Calculated properties

Q: What does DFT (r2SCAN) give for Be3Ga7AlI16 (space group P1)?
A: The formation energy per atom is -0.49 eV atom⁻¹.